DFT results

Substitutional Na on the Cu site (Na_Cu) in infinite-layer CaCuO₂ (1 of 8 replaced) was studied in DFT-r2SCAN, where its a-axis lattice constant equals 3.862 Å, its unit-cell parameter c equals 3.156 Å, its average distance from the impurity site to the 4 nearest atoms equals 2.072 Å and its volume change per atom equals 1.250 %.
A film with its surfaces parallel to the (100) planes of AgNiO₂ (film thickness ~10 Å, plane indexed on the ordered lattice) was studied in DFT-HSE06 (remark: doubtful), where its electron affinity (EA) equals 4.87 eV.